DFT results

interstitial H in a stack of monoclinic HfO2(010) between Pt(111) electrodes (3.8 Å inside the electrode from interface 1, 9.4×10¹³ per cm²) was studied in GGA-PBEsol (remark: one site in one model; only metastable here; only its sign was checked against measurements), where its ΔΦ$_B$,n (> 0 when the effective work function increases) equals 0.02 eV.
[BiCl(OH)(H2O)4]+ (solvent: water) (pentagonal pyramidal, singlet) was studied in ωB97M-V/SMD//B3LYP-D4 with no outer waters, where its Wiberg bond index (WBI) between Bi and Cl equals 0.59, its WBI(Bi–OH) equals 0.72, its Bi–O$_w$ Wiberg bond index (min) equals 0.15 and its largest Wiberg index between bismuth and any aqua ligand equals 0.23.
a shorted Hf$_{0.5}$Zr$_{0.5}$O$_2$-based FeCAP (Pca21 phase, (111) orientation) with CoSi$_2$(111) electrodes terminated by silicon (thickness 6 cation planes, ordered alloy, CoSi$_2$ (fluorite structure) strained to the film, abrupt single-domain model, P relative to cubic fluorite) was studied in RPBE on r2SCAN+rVV10 geometries (remark: the same calculation in HSE06 missed its lab check), where its φ$_{Bn}$ at the interface where P points from the electrode into the film equals 1.31 eV, its electron SBH at the interface on the head side of the polarization vector equals 1.34 eV, its hole injection barrier at the electrode from which the polarization points away equals 2.86 eV and its Φ$_p$ (P pointing toward the interface) equals 2.83 eV.
Within rev-vdW-DF2//r2SCAN+rVV10, the reaction MoCl5 → MoCl4* + Cl* at a full inhibitor layer of (dimethylamino)trimethylsilane (bound by SiMe3(NMe2) + H* → SiC3H9* + C2H7N; 3.4 per nm²), less one molecule per cell, on amorphous TiO$_2$ with 4.1×10¹⁴ OH/cm² (cell footprint 1.46 nm²) (remark: not checked against measurements; a product has no bond to the surface, and might desorb; one patch of a glass that a learned potential made) is found to have a ΔE$_r$ for forming the adsorbed products from the non-interacting reactants of -1.05 eV.
An O atom (in CO; bonded to C) of the adsorbed product of the step Ru(dmbd)(CO)3 → Ru(dmbd)(CO)2* + CO* (dmbd = 2,3-dimethylbutadiene) on Ru(0001) surface with a 1/4 ML p(2×2) oxygen adlayer in hcp hollow sites (adsorbate coverage of 0.99 per nm²) was studied in RPBE ΔSCF on r2SCAN+rVV10 geometries (remark: its lab check passed, but had no case like this; the product may have lower forms), where its O 1s XPS peak position on a Fermi-referenced binding-energy scale calibrated with one measured line equals 531.89 eV.
tetragonal (P42/nmc) ZrO2 with La on 6.25% of the cation sites and compensating vacancies on 1.56% of the O sites (stress-free, one quasi-random Zr30La2O63 cell) was studied in r2SCAN+rVV10, where its mean Born effective charge on La atoms equals 4.28 e, its mean Born effective charge on Zr atoms equals 5.42 e and its mean Born effective charge on O atoms equals -2.72 e.
Within r²SCAN, a free-standing (100) slab, 0.77 nm thick, of NiSi (Pnma) (12 atomic layers, Si termination top and bottom, bulk-truncated d$_{12}$(Si–Ni) = 0.87 Å, ordered N adatoms (5.4 nm⁻²) on the top face only) (remark: partly reconstructed from the ideal cut) is found to have a density of states at the Fermi energy per conductor atom of 0.328 states/(eV atom).
Mo (Im-3m) (under a constant hydrostatic tension of 2 GPa, in shear on (112) along [-1-11], other stresses relaxed, stress and strain counted from the hydrostatic state) was studied in r²SCAN, where its ΔV/V$_0$ at shear strain γ = 17.5% equals 1.1 %, its ΔV/V$_0$ at shear strain γ = 19.2% equals 1.3 % and its ΔV/V$_0$ at shear strain γ = 21% equals 1.5 %.
The reaction Ru(dmbd)(CO)3 → Ru(dmbd)(CO)2* + CO* (Ru(dmbd)(CO)3 = tricarbonyl(2,3-dimethylbutadiene)ruthenium) at a full inhibitor layer of acetylacetone (enol) (bound by Hacac → C5H7O2* + ½ H2; 2.7 per nm²), less one molecule per cell, on bare Cu(111) (1.48 nm² cell, gas at 10 Pa) was studied in transition-state theory on optB88-vdW//r2SCAN+rVV10 (remark: not checked against measurements; from a constrained structure, not a true saddle; the inhibitors move aside, over an unknown barrier; the product can fall back, so it assumes a further step that takes 1 s; with estimated vibrations), where its lg(r$_{net}$ / s⁻¹) per site, competing pathways excluded, T = 150 °C equals -4.8, its lg(r$_{net}$ / s⁻¹) per site, competing pathways excluded, T = 250 °C equals -7.1 and its lg(r$_{net}$ / s⁻¹) per site, competing pathways excluded, T = 350 °C equals -8.6.
an adlayer of C6H6 on Al-terminated γ-TiAl(110) (1.37 nm² cell) was studied in rev-vdW-DF2, where its work function Φ at 2.9 nm⁻² equals 3.87 eV and its mean net charge per adsorbate from Bader analysis, coverage 2.9 per nm² equals -0.05 e.
W (Im$\bar{3}$m) (under uniaxial strain perpendicular to (100), in-plane lattice parameters fixed) was studied in GGA-PBEsol, where its σ$_{true}$ at 1.2% tensile strain equals 6.36 GPa, its σ$_{true}$ at 3% tensile strain equals 14.9 GPa, its σ$_{true}$ at 6% tensile strain equals 26.7 GPa, its σ$_{true}$ at 9% tensile strain equals 35.9 GPa, its σ$_{true}$ at 12% tensile strain equals 42.5 GPa and its σ$_{true}$ at 15% tensile strain equals 46.8 GPa.
Within ωB97M-V/SMD//B3LYP-D4, the aqueous cleavage of the Si-Si bond of SiH2(OH)-SiH2PH2 (a cluster model of phosphorus-doped silicon) by HF2⁻ (3 further explicit waters, etchant at 1 mol/L, associative path) (remark: this method missed its lab check) is found to have a Gibbs free energy of activation ΔG‡ at 25 °C for the greatest climb from the reactants or any previously reached minimum of 66.8 kJ/mol, a log10 of the per-bond transition state theory rate in s⁻¹ at 25 °C in 1 M etchant of 1.1 and a log k$_2$ (Eyring, per bond, k$_2$ in M⁻¹ s⁻¹, 25 °C, infinite dilution) of 1.1.